Simulation summary

We ran MS-B86bl on Cs2K2OI2 (I4/mmm) and found that its average volume per atom is 45.5 Å³/atom.